Calculated properties

At the rVV10 level, BaO6SSe (R3) shows a volume of 22 Å³/atom.